With BLYP, we obtain for BaIrPdO6 (space group P312) (-2.4% biaxial strain in the (0001) plane) a net magnetic moment μ of 0.33 μ_B/atom. Calculations on YCo2P2 (space group I4/mmm) (-2.4% biaxial strain in the (100) plane, other dimensions held) with revTPSS yield a net magnetic moment μ of 0.27 μ_B/atom. With vdW-DF, we obtain for SrIrFeB2 (space group I-4m2) a net magnetic moment μ of 0.18 μ_B/atom. With hybrid DFT (HSE06), we obtain for Sr2CaRuO6 (space group I4/m) a net magnetic moment μ of 0.20 μ_B/atom. With revTPSS, we obtain for Cu3Ni (space group I4/mmm) (on the lattice of Cu3Al) a net magnetic moment μ of 0.00 μ_B/atom. Calculations on VTe2 (space group P-3m1) with LDA (VWN) yield a net magnetic moment μ of 0.35 μ_B/atom. With DFT-PBEsol, we obtain for FeTaF6 (space group Fm-3m) (-1% uniaxial strain along [001]) a net magnetic moment μ of 0.38 μ_B/atom. Calculations on ordered Ge0.5Sn0.5VC (space group P3m1) with DFT (LDA) (remark: doubtful: the cells may be in different spin or electronic states, so their differences needn't come from the stated change) yield a net magnetic moment μ of 0.19 μ_B/atom. With hybrid DFT (HSE06), we obtain for MgVCl6 (space group R-3) (on the lattice of MgCrCl6) a net magnetic moment μ of 0.12 μ_B/atom. Calculations on Zr3V2CN4 (space group P3m1) with hybrid DFT (HSE06) yield a net magnetic moment μ of 0.27 μ_B/atom. With hybrid DFT (HSE06), we obtain for LiRuBr4 (space group I-4) (remark: doubtful: a missing or small moment may come from starting with too little spin, or none) a net magnetic moment μ of 0.17 μ_B/atom. With hybrid DFT (HSE06), we obtain for ZrTi2CuCd2 (space group I4/mmm) (on the lattice of ZrTi2CuIn2) a net magnetic moment μ of 0.59 μ_B/atom. Calculations on Ba2RuTaO6 (space group Fm-3m) with r²SCAN+rVV10 yield a net magnetic moment μ of 0.10 μ_B/atom. With DFT (LDA), we obtain for LiRuF6 (space group P312) (+2.4% biaxial strain in the (0001) plane) a net magnetic moment μ of 0.38 μ_B/atom. Calculations on Cu3Au-type MnPd3 with r²SCAN+SOC yield a net magnetic moment μ of 1.23 μ_B/atom. With r²SCAN+rVV10, we obtain for FeB-type MnB (space group Pnma) (+2% biaxial strain in the (100) plane) a net magnetic moment μ of 1.04 μ_B/atom. In experiments on unstrained MnB (Pnma), the saturation moment per atom is 0.96 μB (0 K).